Computed values

LDA gives the (111) surface plane of fcc elemental tin (slab thickness = 13.7 Å) a density of states within about 0.2 eV of the Fermi level of 0.497 states/eV per atom.
GGA-PBE predicts that the (100) surface plane of tetragonal LiTiO₂ (I4₁/amd) (slab thickness = 10.2 Å) has a density of states within about 0.2 eV of the Fermi level of 0.381 states/eV per atom.
GGA-PBE gives the (100) surface plane of orthorhombic HfW (Cmmm) (slab thickness = 8.3 Å) a density of states within about 0.2 eV of the Fermi level of 1.229 states/eV per atom.
GGA-PBEsol predicts that the (100) surface of Y2AlSi2 (Immm) (6.1 Å film) (remark: doubtful) has a density of states within about 0.2 eV of the Fermi level of 0.707 states/eV per atom.
PW91 gives the (110) surface of ScNbGa2 (P4/mmm) (8.2 Å film) a density of states within about 0.2 eV of the Fermi level of 0.755 states/eV per atom.
r²SCAN gives the (010) surface of HfW2TiO8 (Cmmm) (3.4 Å film) a density of states within about 0.2 eV of the Fermi level of 0.515 states/eV per atom.
GGA-PBE gives L21 Co₂FeAl (remark: doubtful) a density of states within about 0.2 eV of the Fermi level of 0.260 states/eV per atom and a spin polarisation near the Fermi level of 62.28 %.
r²SCAN gives a thin film exposing the (101) face of NiFe (thickness ≈ 10 Å, indexed as {111} in the underlying cubic cell, Ru substituted for the outermost Fe) a density of states within about 0.2 eV of the Fermi level of 0.634 states/eV per atom, a spin polarisation near the Fermi level of -29.21 % and a largest spin moment on one atom of 3.014 μB.
GGA-PBE predicts that the (010) surface plane of orthorhombic Hf₄CN (Cmmm) (slab thickness = 3.8 Å) has a density of states within about 0.2 eV of the Fermi level of 0.921 states/eV per atom.
GGA-PBE gives the (110) surface plane of tetragonal NiCu₅ (P4/mmm) (slab thickness = 3.6 Å) a density of states within about 0.2 eV of the Fermi level of 0.782 states/eV per atom.
PBE+D3 predicts that a thin film exposing the (001) face of sodium thallide (NaTl) (≈8-Å-thick layer) has a density of states within about 0.2 eV of the Fermi level of 0.666 states/eV per atom.
WC predicts that the (11-20) surface of BaNa9 (P-6m2) (5.8 Å film) has a density of states within about 0.2 eV of the Fermi level of 0.554 states/eV per atom.